detailed balance with unit sticking on optB88-vdW//rev-vdW-DF2 run on SiH3N(CH3)2 on the Ni/Si-terminated NiSi(010) surface (b < a < c setting) (remark: the same calculation in rev-vdW-DF2 missed its lab check on binding energies; some starts fell apart, so it may be short-lived) finished: common logarithm of the desorption rate coefficient k_des in s⁻¹ at 200 °C = 2.8, common logarithm of the desorption rate coefficient k_des in s⁻¹ at 300 °C = 5.6, common logarithm of the desorption rate coefficient k_des in s⁻¹ at 400 °C = 7.6
detailed balance with unit sticking on optB88-vdW//rev-vdW-DF2 run on CH3CH(CH3)NH2 adsorbed on the Co/Si termination of CoSi2(110) (remark: the same calculation in rev-vdW-DF2 missed its lab check on binding energies) finished: common logarithm of the desorption rate coefficient k_des in s⁻¹ at 200 °C = 3.7, common logarithm of the desorption rate coefficient k_des in s⁻¹ at 300 °C = 6.0, common logarithm of the desorption rate coefficient k_des in s⁻¹ at 400 °C = 7.6
detailed balance with unit sticking on optB88-vdW//rev-vdW-DF2 run on C2H2 adsorbed on Al-terminated NiAl(100) (remark: the same calculation in rev-vdW-DF2 missed its lab check on binding energies) finished: common logarithm of the desorption rate coefficient k_des in s⁻¹ at 200 °C = -16.2, common logarithm of the desorption rate coefficient k_des in s⁻¹ at 300 °C = -10.4, common logarithm of the desorption rate coefficient k_des in s⁻¹ at 400 °C = -6.3
detailed balance with unit sticking on optB88-vdW//rev-vdW-DF2 run on cyclo[C(CH3)(SiCl3)CHCHCHCH] on Sc/Si-terminated (010)-oriented ScSi (axes chosen so that c < a < b) (remark: the same calculation in rev-vdW-DF2 missed its lab check on binding energies; some starts fell apart, so it may be short-lived) finished: common logarithm of the desorption rate coefficient k_des in s⁻¹ at 200 °C = 1.4, common logarithm of the desorption rate coefficient k_des in s⁻¹ at 300 °C = 4.3, common logarithm of the desorption rate coefficient k_des in s⁻¹ at 400 °C = 6.4
detailed balance with unit sticking on r²SCAN+rVV10//rev-vdW-DF2 run on IrF5 adsorbed on Ir(100) (remark: the same calculation in rev-vdW-DF2 missed its lab check on binding energies) finished: common logarithm of the desorption rate coefficient k_des in s⁻¹ at 200 °C = -31.4, common logarithm of the desorption rate coefficient k_des in s⁻¹ at 300 °C = -22.7, common logarithm of the desorption rate coefficient k_des in s⁻¹ at 400 °C = -16.6
detailed balance with unit sticking on rev-vdW-DF2 run on AlH2(hfac) adsorbed on Al/Cu-terminated θ-CuAl2(101), hfac: hexafluoroacetylacetonate (remark: this method missed its lab check on binding energies) finished: common logarithm of the desorption rate coefficient k_des in s⁻¹ at 200 °C = -2.0, common logarithm of the desorption rate coefficient k_des in s⁻¹ at 300 °C = 1.7, common logarithm of the desorption rate coefficient k_des in s⁻¹ at 400 °C = 4.3
detailed balance with unit sticking on r²SCAN+rVV10//rev-vdW-DF2 run on AlH2(Me-amd)* on Ni(111), Me-amd: N,N'-dimethylacetamidinate (remark: the same calculation in rev-vdW-DF2 missed its lab check on binding energies; some starts fell apart, so it may be short-lived) finished: common logarithm of the desorption rate coefficient k_des in s⁻¹ at 300 °C = -1.3, common logarithm of the desorption rate coefficient k_des in s⁻¹ at 400 °C = 1.7
detailed balance with unit sticking on r²SCAN+rVV10//rev-vdW-DF2 run on SiF4 adsorbed on Si-terminated Mo5Si3(110) (remark: the same calculation in rev-vdW-DF2 missed its lab check on binding energies) finished: common logarithm of the desorption rate coefficient k_des in s⁻¹ at 200 °C = 12.4, common logarithm of the desorption rate coefficient k_des in s⁻¹ at 300 °C = 12.7, common logarithm of the desorption rate coefficient k_des in s⁻¹ at 400 °C = 12.9
detailed balance with unit sticking on r²SCAN+rVV10//rev-vdW-DF2 run on Ti(CH3)Cl3* on Al-terminated Al3Ti(110) (remark: the same calculation in rev-vdW-DF2 missed its lab check on binding energies) finished: common logarithm of the desorption rate coefficient k_des in s⁻¹ at 200 °C = -5.4, common logarithm of the desorption rate coefficient k_des in s⁻¹ at 300 °C = -1.2, common logarithm of the desorption rate coefficient k_des in s⁻¹ at 400 °C = 1.7
detailed balance with unit sticking on optB88-vdW//rev-vdW-DF2 run on Al(iPr-amd)Cl2 adsorbed on Al/Cu-terminated η2-CuAl(001) (axes b < c < a), iPr-amd: N,N'-diisopropylacetamidinate (remark: the same calculation in rev-vdW-DF2 missed its lab check on binding energies) finished: common logarithm of the desorption rate coefficient k_des in s⁻¹ at 200 °C = 0.5, common logarithm of the desorption rate coefficient k_des in s⁻¹ at 300 °C = 3.8, common logarithm of the desorption rate coefficient k_des in s⁻¹ at 400 °C = 6.0
detailed balance with unit sticking on optB88-vdW//rev-vdW-DF2 run on Si(CH3)3(OC(CH3)(CHC(CH3)(O))) on Pt(111) (remark: the same calculation in rev-vdW-DF2 missed its lab check on binding energies) finished: common logarithm of the desorption rate coefficient k_des in s⁻¹ at 200 °C = 0.1, common logarithm of the desorption rate coefficient k_des in s⁻¹ at 300 °C = 3.6, common logarithm of the desorption rate coefficient k_des in s⁻¹ at 400 °C = 6.0
detailed balance with unit sticking on RPBE//rev-vdW-DF2 run on NO on Al-terminated D0₂₃-ZrAl3(110) (remark: the same calculation in rev-vdW-DF2 missed its lab check on binding energies; some starts fell apart, so it may be short-lived) finished: common logarithm of the desorption rate coefficient k_des in s⁻¹ at 200 °C = -6.0, common logarithm of the desorption rate coefficient k_des in s⁻¹ at 300 °C = -2.0, common logarithm of the desorption rate coefficient k_des in s⁻¹ at 400 °C = 0.9
detailed balance with unit sticking on rev-vdW-DF2 run on RuH2(PF3)4 adsorbed on the Al/Ru termination of RuAl(110) (remark: this method missed its lab check on binding energies; a pose with a barely broken bond is lower; some starts fell apart, so it may be short-lived) finished: common logarithm of the desorption rate coefficient k_des in s⁻¹ at 200 °C = 5.7, common logarithm of the desorption rate coefficient k_des in s⁻¹ at 300 °C = 7.9, common logarithm of the desorption rate coefficient k_des in s⁻¹ at 400 °C = 9.4
detailed balance with unit sticking on optB88-vdW//rev-vdW-DF2 run on c-C(CH3)CH2CH2CH2CH adsorbed on HfSi(210) with Si termination (cell axes b < c < a) (remark: the same calculation in rev-vdW-DF2 missed its lab check on binding energies) finished: common logarithm of the desorption rate coefficient k_des in s⁻¹ at 200 °C = 6.9, common logarithm of the desorption rate coefficient k_des in s⁻¹ at 300 °C = 8.6, common logarithm of the desorption rate coefficient k_des in s⁻¹ at 400 °C = 9.8
detailed balance with unit sticking on r²SCAN+rVV10//rev-vdW-DF2 run on H2O2 adsorbed on the Co(0001) surface (remark: the same calculation in rev-vdW-DF2 missed its lab check on binding energies; some starts fell apart, so it may be short-lived) finished: common logarithm of the desorption rate coefficient k_des in s⁻¹ at 200 °C = 8.5, common logarithm of the desorption rate coefficient k_des in s⁻¹ at 300 °C = 9.7, common logarithm of the desorption rate coefficient k_des in s⁻¹ at 400 °C = 10.4
detailed balance with unit sticking on rev-vdW-DF2 run on AlH2(Me-amd) adsorbed on Al-terminated Ni2Al3(10-11), Me-amd: N,N'-dimethylacetamidinate (remark: this method missed its lab check on binding energies) finished: common logarithm of the desorption rate coefficient k_des in s⁻¹ at 200 °C = -9.4, common logarithm of the desorption rate coefficient k_des in s⁻¹ at 300 °C = -4.1, common logarithm of the desorption rate coefficient k_des in s⁻¹ at 400 °C = -0.3
detailed balance with unit sticking on RPBE//rev-vdW-DF2 run on surface-bound PH3 on (10-11)-oriented hexagonal MoSi2 with silicon termination (remark: the same calculation in rev-vdW-DF2 missed its lab check on binding energies) finished: common logarithm of the desorption rate coefficient k_des in s⁻¹ at 200 °C = 12.8, common logarithm of the desorption rate coefficient k_des in s⁻¹ at 300 °C = 13.4, common logarithm of the desorption rate coefficient k_des in s⁻¹ at 400 °C = 13.8
detailed balance with unit sticking on r²SCAN+rVV10//rev-vdW-DF2 run on Rh(EtCp)(cod) adsorbed on Rh(100), cod: 1,5-cyclooctadiene (remark: the same calculation in rev-vdW-DF2 missed its lab check on binding energies; an adsorbed state has a lower form, perhaps behind a barrier) finished: common logarithm of the desorption rate coefficient k_des in s⁻¹ at 200 °C = -8.3, common logarithm of the desorption rate coefficient k_des in s⁻¹ at 300 °C = -3.7, common logarithm of the desorption rate coefficient k_des in s⁻¹ at 400 °C = -0.6
detailed balance with unit sticking on optB88-vdW//rev-vdW-DF2 run on HfF4 adsorbed on Hf/N-terminated HfN(100) (remark: the same calculation in rev-vdW-DF2 missed its lab check on binding energies) finished: common logarithm of the desorption rate coefficient k_des in s⁻¹ at 200 °C = -19.0, common logarithm of the desorption rate coefficient k_des in s⁻¹ at 300 °C = -12.7, common logarithm of the desorption rate coefficient k_des in s⁻¹ at 400 °C = -8.4